Computed values

We ran DFT-r2SCAN on Sc$_2$TiGeO$_7$ (Cm) (remark: doubtful: the cell and its end members may not have kept one structure) and found that its mixing energy relative to Sc$_2$Ge$_2$O$_7$ and Sc$_2$Ti$_2$O$_7$ in the C2/m structure is -4.697 meV/atom.